Simulation summary

Calculations on C1 Si7 (space group R3) with GGA-PBEsol yield a Poisson's ratio (Hill) of 0.196, a Vickers hardness H_V from an empirical formula of 6.251 GPa, a polycrystalline longitudinal elastic wave velocity v_l of 6.137 km s⁻¹, an isotropic aggregate V_S of 3.772 km s⁻¹ and a Debye temperature derived from elastic moduli of 503.9 K. Calculations on Ca4 Cd1 Pd4 Zn1 (space group C2/m) with r²SCAN (remark: without LO-TO splitting) yield a highest Γ-point phonon frequency of 214 1/cm. Calculations on CuC4N3 (space group Ima2) with PET-OMat-S+D3(BJ) (machine-learned potential) yield a formation energy of 0.35 eV atom⁻¹. With PET-OMat-S (machine-learned potential), we obtain for KLi2As (space group R3m) an average volume per atom of 25.9 Å^3/atom.